DFT results

YScN₂ [#129]; PET-MAD-S 1.6+D3(BJ) (machine-learned potential) (remark: without LO-TO splitting); highest-frequency Γ mode without LO–TO splitting 623 1/cm